1. amorphous indium gallium zinc oxide with an atomic ratio of In:Ga:Zn = 1:4:1, Ga atom (bonded to 4 O; 3.92 Å from the defect) at interstitial H (charge -1; as a hydroxyl; nearest metals Zn at 2.7 Å, In at 2.7 Å, In at 3.1 Å, Zn at 3.2 Å and Ga at 3.3 Å): r2SCAN meta-GGA (remark: such values missed their lab check; a learned potential made the glass; metals trap two of the electrons, and in HSE06 such forms are almost never as stable as charge +1) quadrupole coupling C_Q of ⁷¹Ga 12.9 MHz, field-gradient asymmetry η 0.65
2. otherwise H-terminated Si(110), band of the wag of SiH2 bonded to C and Ge (mixed with the rock of CH3 bonded to Si; Si-C stretch of CH3 bonded to Si; one mode per cell) at the reacting site after the step SiH3CH3(g) → SiH2CH3* + H* (at two bonded surface atoms (bare Ge and bare Ge)), simulation cell of 1.3 nm²: r²SCAN+rVV10 (remark: the product may have lower forms) share of the named motion in the band 35 %
3. ordered Mg0.125Zn0.875Se (space group #216), Au_{i}, ordered alloy: DD-RSH-CAM (remark: a lower state may be missing; spin-orbit coupling matters here, and is left out; less sure for a partly filled d or f shell; a charge may not be stable; this method missed its lab check) transition level above valence band (+1/0) 2.82 eV, transition level below conduction band (+1/0) 0.38 eV, transition level above valence band (0/-1) 3.02 eV, transition level below conduction band (0/-1) 0.18 eV
4. 4H-SiC(11-20) with 11.2 Cl per nm² adsorbed onto the initially bare surface, removal of one surface atom as SiCl4(g), cell area 1.07 nm²: r²SCAN+rVV10 (remark: not checked against measurements; a rebuilt layer, which a real surface needn't reach; an upper bound) removal energy (at the easiest site found, with any ligands taken from the surface) 1.87 eV
5. β-Si3N4(0001) with 6.0 NH2 and 6.0 NH per nm², reaction N-H* + Ga(NMe2)3 → N-Ga(NMe2)2* + HNMe2 (first ligand exchange), 1.50 nm² cell: r²SCAN+rVV10 H-N distance at the transition state (a bond that the reaction forms) 1.35 Å, Ga-N distance at the transition state (a bond that the reaction forms) 2.02 Å, N-H distance at the transition state (a bond that the reaction breaks) 1.29 Å, Ga-N distance at the transition state (a bond that the reaction breaks) 2.02 Å, lower bound on the transition state's imaginary frequency 1286 cm-1
6. α-gallium oxide, Zn_{i}, defect charge +2, conc. 1E20 cm-3, w/o free-carrier scattering, directional avg.: r²SCAN + T-matrix and Boltzmann transport (remark: this method missed its lab check on dopants that give free carriers; the defect's scattering is probably a little low) reduction of the lattice thermal conductivity at 300 K 20 %, added thermal resistivity at 300 K 15 m K/kW
7. interstitial H near the interface of pseudomorphic Si on Si0.75Ge0.25(001), 4.1 Å inside the Si0.75Ge0.25 from interface no. 1, bonded to 2 Si for the +1 charge state, to 1 Si for the -1 charge state: TASK (remark: one site in one model; a metastable level in HSE06; the same calculation in HSE06 missed its lab check) transition level above valence band of Si0.75Ge0.25 (+1/0) 0.54 eV, transition level above valence band of Si0.75Ge0.25 (0/-1) 0.26 eV
8. interstitial oxygen near the interface between amorphous ZrO2 and the underlying amorphous Al2O3, amorphous Al2O3 side of interface 1, depth 1.5 Å, bound to 1 Al and 3 Zr in the +2 charge state, 3 Al and 1 Zr in the -2 state: HSE06 hybrid DFT (remark: one site in one model; the defect moves or rebonds away from this site; its depth differs with its charge; this method missed its lab check; includes rebonding) mass-weighted displacement ΔQ between the charge states (+2/0) 18.0 amu^½ Å
9. amorphous indium gallium zinc oxide with an atomic ratio of In:Ga:Zn = 3:1:2, O atom (bonded to 3 In and 1 Zn; 3.42 Å from the defect) at an O vacancy (charge +2; the missing O was bonded to 1 In, 2 Ga and 1 Zn; nearest metals Zn at 2.2 Å, Ga at 2.3 Å, Ga at 2.4 Å, In at 2.5 Å and Zn at 3.4 Å): LAK on r²SCAN geometries (remark: such values missed their lab check; a learned potential made the glass) quadrupole coupling C_Q of ¹⁷O -2.57 MHz
10. EtSH adsorbed on GaN(10-10), with one F on each top Ga and one H on each top N, coverage 1.01 per nm², intact: rev-vdW-DF2//r²SCAN+rVV10 (remark: not checked against measurements) adsorption energy (negative if bound) -0.63 eV
11. alpha-cristobalite SiO2(101) initially bearing 4.9 × 10¹⁴ F/cm², with one O replaced by 2 F at each of 1.8 × 10¹⁴ sites/cm², removal of one surface atom as SiF4(g), cell area 1.63 nm²: rev-vdW-DF2//r²SCAN+rVV10 (remark: not checked against measurements; an upper bound) removal energy (at the easiest site found, with any ligands taken from the surface) 1.99 eV
12. borosilicate glass with four B to 15 Si (modelled as Si30B8O72), reaction Si-O + H2 → Si-H + H-O of one molecule with one Si-O bond, at one 1.63 Å bond picked for a low transition state and for a low product, with the attacked Si bonded to 4 O, and the leaving O to 1 B and 1 Si at an angle of 137° to the bond: PBE0-D3(BJ) on r²SCAN+rVV10 geometries (remark: the same calculation in r2SCAN+rVV10 missed its lab check on reaction energies; the glass is a bond-switching model) reaction energy (from the free gas and the empty glass, negative if favourable) 0.40 eV
13. reaction Cu(P(CH3)3)Cp(g) + 1/2 CH3CH2OH(g) → Cu(s) + CpH(g) + P(CH3)3(g) + 1/2 CH3CHO(g): rev-vdW-DF2 (remark: this method missed its lab check, putting depositions too far uphill) electronic reaction energy 0.08 eV, reaction free energy with each gas at 1 bar (200 °C) -0.67 eV, reaction free energy with each gas at 1 bar (300 °C) -0.80 eV, reaction free energy with each gas at 1 bar (400 °C) -0.93 eV
14. TiSi (space group Pnma), Ar trapped at a vacancy of Ti: RPBE on rescaled r²SCAN geometries (remark: not checked against measurements; the small cell strains the interstitial, raising its energy) log10 of the vacancies per host atom needed to trap half of the Ar (100 °C) -58.3, log10 of the vacancies per host atom needed to trap half of the Ar (400 °C) -32.6, log10 of the vacancies per host atom needed to trap half of the Ar (800 °C) -20.7
15. ferroelectric orthorhombic hafnium oxide, La_{Hf}–Si_{Hf} complex, charge 0, spin 1/2, about C1 symmetry, nucleus: Hf with 7 O at 2.06 to 2.20 Å, 2.14 Å from the atom with the most spin: HSE06 hybrid DFT (remark: a lower, rearranged state exists; the electron may be partly the host's own) net spin on the atom (in its Voronoi cell) -0.009 electrons, net p spin on the atom (in its PAW sphere) -0.001 electrons, net d spin on the atom (in its PAW sphere) -0.008 electrons
16. Mo3Al (space group Pm-3n), free-standing 0.97 nm diameter [100] nanowire, 24 atoms per repeat, as Al6Mo18: r2SCAN meta-GGA share of the bulk's bonds lost in the ideal cut (bonds of up to 3.32 Å) 29 %, share of undercoordinated atoms in the ideal cut 79 %